DFT results

Crystal	Symmetry	Case	Functional	Remark	Defect formation energy [eV]
Y3InO	P63/mmc	neutral In vacancy, 30-atom cell, from the pure elements	DFT (LDA)	doubtful: it includes the strain energy of another functional's geometry	4.20